Simulation summary

Calculations on Al vacancy in Al4Ca [I4/mmm] (site of multiplicity 4 and symmetry -4m2) with RPBE + dilute-defect thermodynamics with r²SCAN vibrations (remark: the same calculation in r2SCAN missed its lab check on diffusion in compounds) yield a log10 of the equilibrium defect site fraction (per lattice site) at 400 °C, on-stoichiometry of -5.2, a log10 of the equilibrium defect site fraction (per lattice site) at 400 °C, 0.2 at.% Al excess of -5.8 and a log10 of the equilibrium defect site fraction (per lattice site) at 400 °C, 0.2 at.% Ca excess of -2.5.

Calculations on the Si(i) defect in TiSi2 [Fddd] (in an open site, not as a dumbbell, lowest such form found, with a the shortest axis and c the longest) with r²SCAN + dilute-defect thermodynamics with r²SCAN vibrations (remark: not checked against measurements) yield a log10 of the equilibrium defect site fraction (per lattice site) at 400 °C, on-stoichiometry of -16.3, a log10 of the equilibrium defect site fraction (per lattice site) at 400 °C, 0.2 at.% Si excess of -10.3 and a log10 of the equilibrium defect site fraction (per lattice site) at 400 °C, 0.2 at.% Ti excess of -20.9.

Calculations on the Al(i) defect in Pd2Al3 [P-3m1] (in an open site, not as a dumbbell, lowest such form found) with PBEsol + dilute-defect thermodynamics with r²SCAN vibrations (remark: not checked against measurements) yield a log10 of the equilibrium defect site fraction (per lattice site) at 400 °C, on-stoichiometry of -2.9, a log10 of the equilibrium defect site fraction (per lattice site) at 400 °C, 0.2 at.% Al excess of -2.5 and a log10 of the equilibrium defect site fraction (per lattice site) at 400 °C, 0.2 at.% Pd excess of -3.3.

Calculations on Co on Si's site in CoSi2 [Fm-3m] with RPBE + dilute-defect thermodynamics with r²SCAN vibrations (remark: not checked against measurements; the vibrations may not be converged with the k-points) yield a log10 of the equilibrium defect site fraction (per lattice site) at 400 °C, on-stoichiometry of -16.8, a log10 of the equilibrium defect site fraction (per lattice site) at 400 °C, 0.2 at.% Co excess of -11.2 and a log10 of the equilibrium defect site fraction (per lattice site) at 400 °C, 0.2 at.% Si excess of -20.8.

Calculations on the Si(i) defect in RhSi [P213] (Si-Si dumbbell on Si's site, lowest such form found) with r²SCAN + dilute-defect thermodynamics with r²SCAN vibrations (remark: not checked against measurements) yield a log10 of the equilibrium defect site fraction (per lattice site) at 400 °C, on-stoichiometry of -37.7, a log10 of the equilibrium defect site fraction (per lattice site) at 400 °C, 0.2 at.% Rh excess of -43.1 and a log10 of the equilibrium defect site fraction (per lattice site) at 400 °C, 0.2 at.% Si excess of -32.2.

Calculations on the Zr(i) defect in Zr4Al3 [P6/mmm] (in an open site, not as a dumbbell, lowest such form found) with RPBE + dilute-defect thermodynamics with r²SCAN vibrations (remark: not checked against measurements) yield a log10 of the equilibrium defect site fraction (per lattice site) at 400 °C, on-stoichiometry of -33.2, a log10 of the equilibrium defect site fraction (per lattice site) at 400 °C, 0.2 at.% Al excess of -36.1 and a log10 of the equilibrium defect site fraction (per lattice site) at 400 °C, 0.2 at.% Zr excess of -30.2.

Calculations on the Ru(Al) defect in Ru2Al3 [I4/mmm] (site of multiplicity 4 and symmetry 4mm) with r²SCAN + dilute-defect thermodynamics with r²SCAN vibrations (remark: not checked against measurements; uses lower magnetic states in which it wasn't relaxed) yield a log10 of the equilibrium defect site fraction (per lattice site) at 400 °C, on-stoichiometry of -15.6, a log10 of the equilibrium defect site fraction (per lattice site) at 400 °C, 0.2 at.% Al excess of -27.2 and a log10 of the equilibrium defect site fraction (per lattice site) at 400 °C, 0.2 at.% Ru excess of -4.0.

With RPBE + dilute-defect thermodynamics with r²SCAN vibrations, we obtain for the Os(Al) defect in Os2Al3 [I4/mmm] (site of multiplicity 2 and symmetry 4/mmm) (remark: not checked against measurements; uses lower magnetic states in which it wasn't relaxed) a log10 of the equilibrium defect site fraction (per lattice site) at 400 °C, on-stoichiometry of -10.5, a log10 of the equilibrium defect site fraction (per lattice site) at 400 °C, 0.2 at.% Al excess of -18.3 and a log10 of the equilibrium defect site fraction (per lattice site) at 400 °C, 0.2 at.% Os excess of -2.7.

With RPBE + dilute-defect thermodynamics with r²SCAN vibrations, we obtain for Hf_Al–Al_i defect pair in Al3Hf [I4/mmm] (lowest such form found, D022 structure) (remark: not checked against measurements) a log10 of the equilibrium defect site fraction (per lattice site) at 400 °C, on-stoichiometry of -14.6, a log10 of the equilibrium defect site fraction (per lattice site) at 400 °C, 0.2 at.% Al excess of -22.3 and a log10 of the equilibrium defect site fraction (per lattice site) at 400 °C, 0.2 at.% Hf excess of -10.5.

Calculations on the La(Al) defect in Al2La [Fd-3m] with RPBE + dilute-defect thermodynamics with r²SCAN vibrations (remark: not checked against measurements) yield a log10 of the equilibrium defect site fraction (per lattice site) at 400 °C, on-stoichiometry of -12.4, a log10 of the equilibrium defect site fraction (per lattice site) at 400 °C, 0.2 at.% Al excess of -20.5 and a log10 of the equilibrium defect site fraction (per lattice site) at 400 °C, 0.2 at.% La excess of -2.7.

Calculations on the Si(Mo) defect in Mo3Si [Pm-3n] with PBEsol + dilute-defect thermodynamics with r²SCAN vibrations (remark: not checked against measurements) yield a log10 of the equilibrium defect site fraction (per lattice site) at 400 °C, on-stoichiometry of -11.9, a log10 of the equilibrium defect site fraction (per lattice site) at 400 °C, 0.2 at.% Mo excess of -21.1 and a log10 of the equilibrium defect site fraction (per lattice site) at 400 °C, 0.2 at.% Si excess of -2.7.

With PBEsol + dilute-defect thermodynamics with r²SCAN vibrations, we obtain for the Va(Si) defect in Ti5Si3 [P63/mcm] (remark: the same calculation in r2SCAN missed its lab check on diffusion in compounds) a log10 of the equilibrium defect site fraction (per lattice site) at 400 °C, on-stoichiometry of -16.0, a log10 of the equilibrium defect site fraction (per lattice site) at 400 °C, 0.2 at.% Si excess of -24.0 and a log10 of the equilibrium defect site fraction (per lattice site) at 400 °C, 0.2 at.% Ti excess of -11.0.

Calculations on Zr_Si–Si_i defect pair in ZrSi [Cmcm] (lowest such form found) with r²SCAN + dilute-defect thermodynamics with r²SCAN vibrations (remark: not checked against measurements) yield a log10 of the equilibrium defect site fraction (per lattice site) at 400 °C, on-stoichiometry of -57.0, a log10 of the equilibrium defect site fraction (per lattice site) at 400 °C, 0.2 at.% Si excess of -66.9 and a log10 of the equilibrium defect site fraction (per lattice site) at 400 °C, 0.2 at.% Zr excess of -42.9.

Calculations on the Ti(Al) defect in Al2Ti [Cmmm] (site of multiplicity 2 and symmetry mmm, lowest such form found, with the a axis shorter than b) with PBEsol + dilute-defect thermodynamics with r²SCAN vibrations (remark: not checked against measurements) yield a log10 of the equilibrium defect site fraction (per lattice site) at 400 °C, on-stoichiometry of -8.2, a log10 of the equilibrium defect site fraction (per lattice site) at 400 °C, 0.2 at.% Al excess of -13.6 and a log10 of the equilibrium defect site fraction (per lattice site) at 400 °C, 0.2 at.% Ti excess of -2.7.

Calculations on the Al(i) defect in ZrAl [Cmcm] (in an open site, not as a dumbbell, lowest such form found) with RPBE + dilute-defect thermodynamics with r²SCAN vibrations (remark: not checked against measurements) yield a log10 of the equilibrium defect site fraction (per lattice site) at 400 °C, on-stoichiometry of -18.3, a log10 of the equilibrium defect site fraction (per lattice site) at 400 °C, 0.2 at.% Al excess of -15.2 and a log10 of the equilibrium defect site fraction (per lattice site) at 400 °C, 0.2 at.% Zr excess of -21.4.

With RPBE + dilute-defect thermodynamics with r²SCAN vibrations, we obtain for the Si(Hf) defect in HfSi [Pnma] (lowest such form found) (remark: not checked against measurements) a log10 of the equilibrium defect site fraction (per lattice site) at 400 °C, on-stoichiometry of -19.6, a log10 of the equilibrium defect site fraction (per lattice site) at 400 °C, 0.2 at.% Hf excess of -43.7 and a log10 of the equilibrium defect site fraction (per lattice site) at 400 °C, 0.2 at.% Si excess of -2.7.